{"compound": "interstitial H in loosely packed, low-density amorphous InGaZnO4 (5.24 g/cm³)", "system": "sample mean, EF at the conduction-band edge, referenced to ½H2", "method": "DD-PBE0", "remark": "a learned potential made the glass; not checked against measurements", "formation energy at the most stable site (charge +1) [eV]": -0.45, "formation energy at the most stable site (charge -1, counting only the hydride at -1) [eV]": -0.16}